Simulation summary

With PBEsol, we obtain for YScInN3 in P3m1, No. 156 an elastic stiffness constant C33 of 343.7 GPa and an elastic stiffness constant C44 of 88.84 GPa.